Relaxed structures from a DFT study of these cases:
- a Si vacancy with 3 N in place of 3 C beside it near the interface of SiO2 on the polar faces of 4H-SiC
- a Si vacancy near the interface of SiO2 on the polar faces of 4H-SiC

They can include metastable forms and reference structures, such as a clean host or a free molecule. Learned potentials proposed many of the starting structures, and made any amorphous part.

A periodic cell (C88H8N3O63Si119, charge +3), relaxed in r2SCAN:
281
Lattice="11.0972 0 0 -0.4268 11.089 0 -0.8096 0.6209 25.9901" pbc="T T T"
C 4.051 4.634 0.497
C 4.925 1.631 0.64
C 3.169 7.628 0.618
C 7.96 1.044 0.712
C 1.88 2.384 0.748
C 0.955 5.29 0.696
C 6.159 6.861 0.694
C 8.276 9.03 0.693
C 2.314 10.564 0.746
C 10.848 0.111 0.75
C 10.004 3.046 0.769
C 7.02 3.886 0.769
C 9.191 6.055 0.779
C 0.187 8.292 0.792
C 5.299 9.816 0.774
Si 3.618 2.902 1.226
Si 2.753 5.869 1.166
Si 6.576 2.175 1.341
Si 5.723 5.136 1.29
Si 4.87 8.091 1.329
Si 1.899 8.83 1.339
Si 7.02 10.325 1.262
Si 1.452 0.663 1.37
Si 0.588 3.572 1.378
Si 8.724 4.31 1.38
Si -0.229 6.611 1.439
Si 7.839 7.343 1.352
Si 9.975 9.509 1.371
Si 4.023 11.046 1.356
Si 9.627 1.364 1.487
C 2.745 5.843 3.122
C 6.592 2.146 3.227
C 3.616 2.896 3.157
C 5.721 5.111 3.193
C 7.875 7.317 3.23
C 4.875 8.07 3.215
C 1.905 8.806 3.23
C 7.031 10.308 3.187
C 4.032 11.03 3.24
C 1.466 0.668 3.253
C 9.598 1.386 3.323
C 0.614 3.608 3.253
C 8.73 4.356 3.251
C -0.225 6.57 3.279
C 9.999 9.52 3.253
Si 5.301 3.388 3.841
Si 2.335 4.127 3.819
Si 4.443 6.347 3.833
Si 6.578 8.574 3.847
Si 6.162 0.428 3.863
Si 3.179 1.179 3.856
Si 0.205 1.895 3.917
Si 8.291 2.632 3.886
Si 10.437 4.843 3.887
Si 7.429 5.593 3.855
Si 1.496 7.08 3.854
Si 9.573 7.812 3.893
Si 3.604 9.307 3.877
Si 0.616 10.03 3.881
Si 8.718 10.753 3.898
C 5.311 3.381 5.74
C 2.34 4.126 5.73
C 7.439 5.594 5.744
C 4.451 6.349 5.744
C 1.489 7.073 5.745
C 6.167 0.415 5.753
C 3.183 1.169 5.759
C 0.198 1.895 5.789
C 8.294 2.631 5.764
C 10.439 4.848 5.763
C 9.579 7.805 5.771
C 6.58 8.561 5.751
C 3.61 9.297 5.778
C 0.619 10.027 5.775
C 8.718 10.752 5.778
Si 1.481 0.665 6.405
Si 9.578 1.393 6.387
Si 6.586 2.134 6.381
Si 3.611 2.889 6.387
Si 0.637 3.625 6.381
Si 8.727 4.358 6.374
Si 5.73 5.109 6.369
Si 2.758 5.842 6.39
Si -0.218 6.574 6.375
Si 7.861 7.321 6.374
Si 4.882 8.063 6.428
Si 1.905 8.792 6.4
Si 10.008 9.53 6.403
Si 7.011 10.276 6.408
Si 4.039 11.023 6.403
C 8.728 4.359 8.249
C 5.726 5.116 8.25
C -0.217 6.582 8.248
C 7.854 7.331 8.247
C 1.477 0.671 8.292
C 9.572 1.392 8.257
C 6.579 2.126 8.26
C 3.611 2.893 8.282
C 0.64 3.629 8.257
C 2.753 5.849 8.283
C 1.901 8.796 8.286
C 10 9.536 8.284
C 7.003 10.28 8.297
C 4.035 11.022 8.296
C 4.882 8.065 8.381
Si 6.994 3.852 8.845
Si 9.164 6.112 8.839
Si 7.875 0.917 8.929
Si 4.881 1.659 8.947
Si 1.909 2.402 8.926
Si 10.038 3.105 8.858
Si 4.032 4.616 8.912
Si 1.049 5.342 8.92
Si 6.183 6.81 8.944
Si 0.188 8.3 8.91
Si 8.284 9.044 8.905
Si 2.334 10.519 8.912
Si -0.666 11.265 8.912
Si 3.155 7.559 8.973
Si 5.311 9.81 8.989
C 10.05 3.093 10.718
C 6.984 3.837 10.692
C 9.167 6.122 10.685
N 6.336 6.663 10.706
N 2.944 7.508 10.731
C 7.888 0.922 10.835
C 1.912 2.412 10.826
C 4.045 4.673 10.81
C 1.044 5.331 10.824
C 0.162 8.306 10.796
C 8.23 9.033 10.794
N 5.355 10.023 10.754
C 2.359 10.493 10.792
C -0.67 11.271 10.797
C 4.868 1.68 10.87
Si 8.724 4.36 11.114
Si 1.484 0.665 11.406
Si 5.79 5.12 11.371
Si 2.747 5.893 11.428
Si -0.261 6.562 11.408
Si 7.848 7.281 11.385
Si 1.891 8.771 11.392
Si 9.976 9.541 11.398
Si 6.97 10.286 11.434
Si 9.586 1.429 11.468
Si 6.604 2.164 11.459
Si 3.601 2.939 11.501
Si 0.597 3.621 11.469
Si 4.051 11.004 11.452
C 8.74 4.339 12.838
C 5.822 5.106 13.245
C 1.478 0.68 13.253
C 2.781 5.887 13.329
C -0.289 6.536 13.306
C 7.875 7.272 13.282
C 1.885 8.789 13.265
C 10.005 9.562 13.259
C 6.995 10.273 13.327
C 9.582 1.457 13.436
C 6.621 2.182 13.381
C 0.56 3.628 13.412
C 4.027 10.986 13.369
C 3.581 2.94 13.454
Si 7.636 5.442 13.825
Si 3.163 1.16 13.947
Si 8.353 2.883 13.905
Si 10.193 4.797 13.874
Si 1.419 7.081 13.911
Si 9.599 7.824 13.855
C 4.922 8.071 13.868
Si 0.614 10.05 13.872
Si 8.732 10.784 13.939
Si 6.163 0.437 13.984
Si 0.232 1.873 14.006
Si 5.348 3.416 13.958
Si 2.24 4.207 14.041
Si 4.528 6.251 13.954
Si 6.721 8.553 14.064
Si 3.506 9.281 14.053
C 8.713 4.414 15.167
H 1.276 7.161 15.357
O 9.58 7.961 15.481
O 0.691 10.206 15.514
O 6.04 0.438 15.589
O 2.978 1.009 15.573
O 5.537 3.61 15.581
O 1.989 4.508 15.644
O 4.749 6.094 15.574
O 8.767 10.54 15.566
O 0.455 1.657 15.653
O 7.07 8.581 15.672
O 3.307 8.948 15.665
Si 1.552 0.536 16.224
Si 8.573 9.039 16.183
H 8.689 4.454 16.253
Si 5.183 4.858 16.555
H 10.435 1.793 17.141
Si 2.395 5.109 17.113
O 2.463 6.728 17.106
Si 6.226 0.763 17.159
Si 3.082 8.227 17.151
O 7.463 1.792 17.295
O 3.863 4.501 17.407
O 6.269 5.253 17.667
O 8.854 8.986 17.74
O 4.894 1.48 17.752
O 4.564 8.185 17.765
O 1.245 11.491 17.817
O 6.091 10.417 17.861
O 10.02 1.521 17.969
O 2.081 9.089 18.073
O 1.49 4.552 18.327
Si 8.61 2.16 18.383
O 8.734 3.783 18.5
Si 5.602 9.07 18.627
O 8.975 6.488 18.689
Si 1.479 10.321 18.95
Si 8.43 7.994 18.952
O 6.816 8.077 19.003
Si 4.56 2.214 19.168
O 2.992 2.584 19.3
Si 5.893 5.037 19.279
O 5.483 3.488 19.45
Si 8.72 5.084 19.473
O 0.06 10.031 19.648
Si 1.877 3.683 19.663
H 4.844 5.948 19.73
O 8.143 1.465 19.771
O 4.867 9.536 19.974
O 7.249 5.241 20.135
O 0.526 2.978 20.213
O 2.515 10.651 20.167
O 4.983 1.144 20.294
O 9.058 8.583 20.305
O 9.816 4.874 20.634
Si 4.068 10.745 20.664
Si 10.091 9.711 20.821
O 2.424 4.651 20.877
Si 8.658 1.178 21.27
Si -0.522 3.602 21.293
O 9.247 11.001 21.311
O 9.503 2.489 21.736
O 1.056 6.714 21.75
O -0.218 9.06 22.084
O 7.347 0.932 22.216
Si 1.64 5.254 22.164
O 4.519 10.645 22.222
O 0.394 4.234 22.504
Si 0.2 7.661 22.739
Si 5.617 11.511 23.051
O 9.962 6.819 23.188
O 2.518 5.512 23.51
O 5.214 1.549 23.837
O 8.816 4.471 24.098
O 1.136 7.924 24.05
O 4.125 3.703 24.228
O 9.752 2.029 24.312
O 5.083 5.988 24.314
O 3.942 8.188 24.267
O 6.697 8.228 24.288
O 2.4 10.126 24.334
O 8.713 10.364 24.331
O 6.154 10.642 24.303
O -0.002 11.235 24.325
O 2.606 1.601 24.366
Si 9.583 5.884 24.428
Si 3.676 5.178 24.583
Si 4.071 2.202 24.731
Si 2.442 8.567 24.743
Si 5.322 7.513 24.803
Si 7.315 9.669 24.816
Si 1.499 11.325 24.883
Si 9.631 11.621 24.864
Si 8.788 3.121 25.024
O 7.43 2.138 25.324
O -0.113 5.71 25.288
O 8.568 6.776 25.36
H 0.988 3.017 25.642
H 6.238 4.492 25.663
H -0.639 8.864 25.687
H 4.459 10.446 25.67

A periodic cell (C88H8N3O63Si119, net moment 1 μB), relaxed in HSE06:
281
Lattice="11.0972 0 0 -0.4268 11.089 0 -0.8096 0.6209 25.9901" pbc="T T T"
C 4.056 4.634 0.519
C 3.165 7.625 0.647
C 4.933 1.631 0.667
C 0.967 5.301 0.742
C 6.151 6.863 0.722
C 8.269 9.033 0.719
C 10.849 0.114 0.786
C 7.961 1.047 0.751
C 1.885 2.381 0.78
C 10.012 3.052 0.81
C 7.028 3.891 0.798
C 9.181 6.069 0.823
C 0.181 8.291 0.826
C 5.303 9.816 0.801
C 2.316 10.561 0.781
Si 2.75 5.852 1.19
Si 3.626 2.897 1.25
Si 5.731 5.13 1.312
Si 7.031 10.326 1.293
Si 1.458 0.661 1.401
Si 6.594 2.176 1.37
Si 0.605 3.579 1.403
Si 8.734 4.32 1.407
Si 7.849 7.323 1.367
Si 4.872 8.086 1.352
Si 1.894 8.819 1.366
Si 9.979 9.5 1.395
Si 4.032 11.041 1.382
Si 9.631 1.365 1.517
Si -0.228 6.585 1.454
C 2.751 5.843 3.142
C 3.62 2.897 3.177
C 5.723 5.113 3.213
C 7.871 7.321 3.25
C 4.875 8.072 3.236
C 7.031 10.31 3.211
C 1.468 0.666 3.277
C 9.6 1.386 3.349
C 6.592 2.151 3.253
C 0.618 3.608 3.278
C 8.733 4.357 3.277
C -0.223 6.571 3.304
C 1.906 8.805 3.252
C 9.997 9.52 3.275
C 4.033 11.033 3.261
Si 2.341 4.126 3.833
Si 4.447 6.345 3.846
Si 6.169 0.428 3.876
Si 3.185 1.177 3.871
Si 0.209 1.894 3.933
Si 8.297 2.633 3.901
Si 5.308 3.388 3.856
Si 10.443 4.843 3.902
Si 7.435 5.594 3.866
Si 1.496 7.071 3.864
Si 9.578 7.803 3.901
Si 6.585 8.57 3.858
Si 3.608 9.303 3.89
Si 0.617 10.024 3.894
Si 8.722 10.749 3.913
C 2.345 4.126 5.742
C 6.169 0.416 5.764
C 3.186 1.171 5.771
C 0.201 1.895 5.803
C 8.296 2.631 5.778
C 5.313 3.382 5.754
C 10.442 4.847 5.777
C 7.441 5.594 5.754
C 4.454 6.35 5.755
C 1.492 7.072 5.755
C 9.58 7.805 5.78
C 6.581 8.562 5.763
C 3.611 9.298 5.789
C 0.62 10.026 5.786
C 8.719 10.752 5.79
Si 1.482 0.666 6.409
Si 9.578 1.393 6.39
Si 6.586 2.137 6.384
Si 3.614 2.893 6.392
Si 0.641 3.627 6.383
Si 8.728 4.36 6.378
Si 5.731 5.113 6.372
Si 2.761 5.846 6.394
Si -0.217 6.576 6.376
Si 7.861 7.324 6.375
Si 4.884 8.066 6.432
Si 1.906 8.794 6.402
Si 10.007 9.529 6.405
Si 7.009 10.277 6.41
Si 4.04 11.025 6.405
C -0.211 6.58 8.247
C 7.858 7.329 8.246
C 1.481 0.669 8.295
C 9.578 1.39 8.257
C 6.583 2.124 8.262
C 3.616 2.89 8.286
C 0.646 3.626 8.256
C 8.733 4.356 8.252
C 5.73 5.115 8.251
C 2.758 5.846 8.286
C 1.905 8.794 8.287
C 10.005 9.534 8.285
C 7.007 10.28 8.298
C 4.039 11.021 8.298
C 4.886 8.063 8.381
Si 10.043 3.104 8.847
Si 6.995 3.854 8.838
Si 9.166 6.113 8.829
Si 7.878 0.918 8.921
Si 4.884 1.659 8.944
Si 1.913 2.402 8.92
Si 4.036 4.617 8.907
Si 1.051 5.342 8.912
Si 6.185 6.81 8.94
Si 0.191 8.3 8.904
Si 8.286 9.043 8.897
Si 2.337 10.519 8.908
Si -0.664 11.264 8.904
Si 3.158 7.559 8.967
Si 5.313 9.811 8.983
C 10.058 3.089 10.704
C 6.99 3.832 10.684
C 9.177 6.119 10.673
N 6.345 6.655 10.69
N 2.942 7.502 10.721
N 5.362 10.031 10.742
C 7.897 0.922 10.826
C 1.919 2.407 10.821
C 4.053 4.671 10.804
C 1.049 5.324 10.815
C 0.167 8.301 10.788
C 8.233 9.029 10.784
C 2.368 10.487 10.788
C -0.663 11.265 10.79
C 4.874 1.677 10.867
Si 8.739 4.351 11.084
Si 1.492 0.658 11.389
Si 9.597 1.426 11.446
Si 6.615 2.16 11.44
Si 0.604 3.613 11.448
Si 5.805 5.115 11.352
Si 2.75 5.886 11.41
Si -0.254 6.554 11.387
Si 7.856 7.269 11.359
Si 1.897 8.763 11.383
Si 9.98 9.535 11.377
Si 6.977 10.289 11.413
Si 4.06 10.999 11.446
Si 3.608 2.936 11.485
C 8.743 4.339 12.807
C 1.482 0.675 13.241
C 5.825 5.105 13.232
C 10.007 9.557 13.239
C 2.786 5.882 13.308
C -0.282 6.529 13.286
C 7.882 7.268 13.258
C 1.892 8.786 13.257
C 7.003 10.279 13.305
C 9.589 1.455 13.417
C 6.627 2.18 13.366
C 3.585 2.938 13.441
C 0.567 3.625 13.397
C 4.031 10.981 13.367
Si 10.197 4.792 13.834
Si 7.642 5.438 13.781
Si 9.594 7.812 13.816
C 4.922 8.076 13.757
Si 0.616 10.041 13.845
Si 3.167 1.153 13.926
Si 8.36 2.882 13.862
Si 5.357 3.422 13.927
Si 4.545 6.285 13.917
Si 1.424 7.074 13.879
Si 8.728 10.778 13.902
Si 6.169 0.437 13.956
Si 0.233 1.871 13.978
Si 2.249 4.212 14.009
Si 6.689 8.54 13.996
Si 3.528 9.25 14.066
C 8.722 4.407 15.123
H 1.282 7.142 15.327
O 9.574 7.948 15.447
O 4.745 6.085 15.544
O 0.662 10.207 15.49
O 8.762 10.527 15.534
O 6.061 0.456 15.571
O 2.963 1.011 15.556
O 0.445 1.651 15.636
O 5.531 3.602 15.559
O 1.999 4.51 15.623
O 7.058 8.575 15.614
O 3.226 9.012 15.685
Si 8.552 9.02 16.121
Si 1.541 0.526 16.189
H 8.704 4.448 16.208
Si 5.173 4.859 16.509
Si 6.214 0.777 17.134
H 10.401 1.768 17.073
Si 2.404 5.127 17.075
O 2.461 6.741 17.086
Si 3.047 8.256 17.122
O 7.451 1.794 17.318
O 3.865 4.512 17.391
O 6.255 5.241 17.638
O 4.884 1.5 17.727
O 8.824 8.961 17.686
O 4.524 8.221 17.764
O 1.239 11.463 17.789
O 10.018 1.557 17.933
O 6.057 10.438 17.857
O 2.042 9.053 18.107
O 1.502 4.584 18.304
Si 8.611 2.168 18.378
O 8.718 3.789 18.508
Si 5.576 9.089 18.614
O 8.95 6.492 18.702
Si 8.405 8.005 18.917
Si 1.468 10.315 18.94
O 6.793 8.097 18.984
Si 4.538 2.227 19.138
Si 5.865 5.041 19.238
O 2.974 2.601 19.282
O 5.455 3.497 19.442
Si 8.689 5.087 19.478
Si 1.873 3.717 19.638
H 4.822 5.959 19.688
O 0.058 10.054 19.671
O 8.183 1.469 19.774
O 4.87 9.553 19.978
O 7.21 5.245 20.113
O 2.514 10.659 20.149
O 0.513 3.024 20.177
O 4.962 1.157 20.261
O 9.041 8.607 20.259
O 9.771 4.866 20.649
Si 4.063 10.763 20.656
Si 10.082 9.7 20.824
O 2.424 4.668 20.86
Si 8.669 1.175 21.28
Si -0.522 3.611 21.287
O 9.235 10.983 21.324
O 9.537 2.471 21.735
O 1.056 6.704 21.77
O -0.247 9.014 22.075
O 7.342 0.953 22.202
Si 1.656 5.249 22.17
O 4.523 10.686 22.208
O 0.413 4.223 22.481
Si 0.195 7.638 22.771
Si 5.622 11.532 23.062
O 9.976 6.791 23.231
O 2.539 5.489 23.506
O 5.216 1.564 23.845
O 8.834 4.463 24.137
O 1.147 7.925 24.055
O 9.752 2.032 24.344
O 4.123 3.7 24.253
O 5.071 5.997 24.333
O 3.931 8.188 24.296
O 6.671 8.249 24.314
O 6.168 10.654 24.291
O 2.624 1.586 24.393
O 2.379 10.121 24.36
O 8.71 10.378 24.368
O -0.002 11.252 24.361
Si 9.593 5.879 24.501
Si 3.677 5.174 24.62
Si 4.08 2.202 24.771
Si 5.312 7.517 24.846
Si 2.436 8.567 24.787
Si 7.31 9.678 24.854
Si 1.497 11.326 24.93
Si 9.63 11.631 24.915
Si 8.795 3.123 25.077
O -0.096 5.671 25.32
O 7.443 2.145 25.365
O 8.555 6.766 25.382
H 0.993 3.008 25.676
H 6.246 4.5 25.694
H -0.645 8.868 25.722
H 4.465 10.448 25.699

A periodic cell (C88H8N3O63Si119, charge -1), relaxed in HSE06:
281
Lattice="11.0972 0 0 -0.4268 11.089 0 -0.8096 0.6209 25.9901" pbc="T T T"
C 4.056 4.634 0.519
C 3.164 7.625 0.646
C 4.934 1.631 0.665
C 0.967 5.3 0.742
C 6.151 6.863 0.721
C 8.269 9.033 0.718
C 10.849 0.114 0.786
C 7.961 1.048 0.751
C 1.885 2.381 0.779
C 10.012 3.052 0.809
C 7.028 3.891 0.797
C 9.181 6.069 0.822
C 0.181 8.291 0.824
C 5.303 9.816 0.8
C 2.316 10.561 0.781
Si 2.75 5.852 1.193
Si 3.626 2.896 1.252
Si 5.731 5.13 1.314
Si 7.031 10.326 1.295
Si 1.458 0.662 1.403
Si 6.595 2.176 1.371
Si 0.605 3.579 1.406
Si 8.734 4.321 1.409
Si 7.849 7.323 1.368
Si 4.872 8.086 1.354
Si 1.894 8.819 1.367
Si 9.978 9.5 1.397
Si 4.033 11.041 1.384
Si 9.631 1.365 1.518
Si -0.228 6.585 1.455
C 2.751 5.843 3.141
C 3.62 2.897 3.175
C 5.724 5.113 3.211
C 7.871 7.321 3.248
C 4.875 8.072 3.234
C 7.031 10.31 3.209
C 1.468 0.667 3.276
C 9.601 1.387 3.347
C 6.593 2.151 3.251
C 0.619 3.608 3.277
C 8.734 4.357 3.275
C -0.223 6.572 3.303
C 1.907 8.805 3.251
C 9.997 9.521 3.273
C 4.034 11.033 3.26
Si 2.342 4.125 3.837
Si 4.448 6.345 3.849
Si 6.17 0.429 3.88
Si 3.185 1.177 3.874
Si 0.21 1.894 3.936
Si 8.297 2.633 3.905
Si 5.309 3.387 3.859
Si 10.444 4.843 3.906
Si 7.436 5.594 3.869
Si 1.496 7.071 3.868
Si 9.579 7.803 3.904
Si 6.585 8.57 3.861
Si 3.609 9.303 3.893
Si 0.617 10.025 3.897
Si 8.723 10.749 3.916
C 2.345 4.126 5.74
C 6.169 0.416 5.763
C 3.186 1.171 5.769
C 0.202 1.895 5.802
C 8.297 2.631 5.777
C 5.314 3.382 5.752
C 10.443 4.848 5.776
C 7.442 5.595 5.752
C 4.455 6.35 5.753
C 1.493 7.072 5.754
C 9.582 7.805 5.778
C 6.582 8.563 5.761
C 3.612 9.299 5.787
C 0.621 10.027 5.784
C 8.721 10.752 5.788
Si 1.483 0.667 6.415
Si 9.578 1.393 6.396
Si 6.586 2.137 6.39
Si 3.615 2.893 6.398
Si 0.642 3.628 6.389
Si 8.728 4.36 6.384
Si 5.732 5.112 6.376
Si 2.762 5.845 6.398
Si -0.216 6.577 6.381
Si 7.862 7.325 6.378
Si 4.884 8.066 6.439
Si 1.907 8.795 6.406
Si 10.008 9.529 6.411
Si 7.011 10.277 6.415
Si 4.04 11.026 6.41
C 5.731 5.114 8.246
C -0.209 6.581 8.246
C 7.86 7.33 8.242
C 1.483 0.669 8.295
C 9.579 1.39 8.257
C 6.584 2.125 8.262
C 3.617 2.891 8.286
C 0.648 3.627 8.256
C 8.734 4.357 8.251
C 2.759 5.845 8.282
C 1.905 8.796 8.283
C 10.005 9.534 8.285
C 7.009 10.28 8.294
C 4.038 11.023 8.294
C 4.887 8.064 8.378
Si 6.995 3.855 8.846
Si 9.167 6.115 8.836
Si 7.879 0.918 8.93
Si 1.915 2.403 8.928
Si 10.044 3.104 8.853
Si 4.038 4.619 8.915
Si 1.053 5.343 8.921
Si 6.188 6.808 8.943
Si 0.192 8.3 8.911
Si 8.285 9.043 8.905
Si 2.339 10.518 8.914
Si -0.663 11.264 8.911
Si 4.885 1.659 8.953
Si 3.156 7.559 8.97
Si 5.315 9.815 8.986
C 10.061 3.089 10.704
C 6.99 3.833 10.686
C 9.178 6.12 10.674
N 6.359 6.643 10.676
N 2.926 7.497 10.705
N 5.368 10.051 10.725
C 7.9 0.921 10.827
C 1.922 2.406 10.822
C 4.056 4.674 10.806
C 1.052 5.324 10.816
C 0.167 8.303 10.788
C 8.231 9.028 10.785
C 2.371 10.485 10.789
C -0.66 11.265 10.791
C 4.875 1.678 10.866
Si 8.739 4.352 11.088
Si 1.496 0.656 11.397
Si 6.617 2.161 11.446
Si 5.806 5.123 11.37
Si 2.756 5.892 11.426
Si -0.252 6.554 11.394
Si 7.85 7.27 11.374
Si 1.903 8.76 11.396
Si 9.979 9.534 11.385
Si 6.973 10.285 11.428
Si 9.598 1.426 11.453
Si 3.613 2.938 11.493
Si 0.607 3.615 11.455
Si 4.065 10.993 11.46
C 8.748 4.338 12.808
C 1.486 0.673 13.245
C 5.827 5.109 13.245
C 10.008 9.557 13.24
C 2.79 5.885 13.312
C -0.282 6.53 13.286
C 7.882 7.268 13.262
C 1.894 8.784 13.26
C 7.005 10.282 13.31
C 9.594 1.454 13.417
C 6.629 2.182 13.364
C 3.589 2.938 13.441
C 0.573 3.625 13.4
C 4.035 10.981 13.369
C 4.923 8.079 13.636
Si 10.2 4.793 13.833
Si 7.641 5.443 13.778
Si 9.585 7.809 13.816
Si 0.625 10.03 13.847
Si 6.169 0.432 13.949
Si 3.179 1.146 13.927
Si 8.362 2.882 13.86
Si 5.361 3.43 13.927
Si 4.569 6.366 13.915
Si 1.43 7.075 13.877
Si 8.721 10.775 13.902
Si 0.237 1.87 13.979
Si 2.26 4.222 14.007
Si 6.607 8.52 13.978
Si 3.592 9.187 14.046
C 8.726 4.406 15.12
H 1.278 7.133 15.326
O 9.581 7.95 15.447
O 4.713 6.039 15.547
O 0.65 10.21 15.492
O 8.767 10.532 15.535
O 6.062 0.473 15.57
O 2.963 1.019 15.559
O 0.443 1.651 15.641
O 5.535 3.57 15.566
O 2.005 4.5 15.628
O 7.06 8.577 15.602
O 3.179 9.032 15.683
Si 8.541 9.018 16.102
Si 1.543 0.523 16.182
H 8.71 4.447 16.205
Si 5.164 4.834 16.502
Si 6.21 0.785 17.126
H 10.397 1.748 17.061
Si 2.417 5.124 17.071
O 2.466 6.735 17.099
Si 3.04 8.26 17.098
O 7.447 1.802 17.325
O 3.866 4.488 17.41
O 6.253 5.214 17.636
O 4.885 1.509 17.735
O 8.823 8.965 17.675
O 4.516 8.23 17.756
O 1.243 11.459 17.787
O 10.022 1.564 17.932
O 6.054 10.451 17.862
O 2.038 9.037 18.119
O 1.505 4.583 18.304
Si 8.613 2.172 18.373
O 8.723 3.792 18.518
Si 5.571 9.092 18.596
O 8.948 6.497 18.706
Si 8.401 8.014 18.9
Si 1.471 10.308 18.931
O 6.79 8.102 18.977
Si 4.535 2.229 19.144
Si 5.856 5.038 19.229
O 2.968 2.592 19.3
O 5.445 3.499 19.472
Si 8.68 5.094 19.478
Si 1.871 3.718 19.633
H 4.819 5.965 19.676
O 0.061 10.06 19.674
O 8.189 1.472 19.774
O 4.876 9.551 19.974
O 7.2 5.249 20.111
O 2.514 10.654 20.149
O 0.507 3.033 20.178
O 9.034 8.615 20.25
O 4.96 1.156 20.267
Si 4.064 10.757 20.647
O 9.758 4.873 20.659
Si 10.079 9.702 20.814
O 2.421 4.666 20.864
Si 8.671 1.178 21.277
Si -0.53 3.618 21.285
O 9.236 10.985 21.33
O 9.536 2.474 21.741
O 1.056 6.706 21.772
O -0.256 9.012 22.072
O 7.343 0.954 22.202
Si 1.652 5.248 22.169
O 4.524 10.68 22.204
O 0.406 4.228 22.483
Si 0.192 7.641 22.767
Si 5.62 11.53 23.054
O 9.975 6.792 23.232
O 2.535 5.487 23.508
O 5.214 1.561 23.843
O 8.833 4.463 24.137
O 1.143 7.93 24.053
O 9.754 2.033 24.347
O 4.124 3.699 24.253
O 5.069 5.998 24.331
O 3.928 8.187 24.295
O 6.669 8.25 24.314
O 6.167 10.655 24.287
O 2.624 1.587 24.394
O 2.38 10.122 24.361
O 8.709 10.379 24.368
O -0.002 11.252 24.362
Si 9.594 5.879 24.5
Si 3.675 5.173 24.62
Si 4.081 2.201 24.77
Si 5.31 7.518 24.847
Si 2.434 8.567 24.787
Si 7.308 9.68 24.854
Si 1.497 11.326 24.931
Si 9.63 11.631 24.916
Si 8.795 3.123 25.078
O -0.096 5.672 25.319
O 7.443 2.146 25.364
O 8.554 6.765 25.38
H 0.993 3.009 25.675
H 6.247 4.5 25.693
H -0.645 8.868 25.72
H 4.466 10.449 25.698
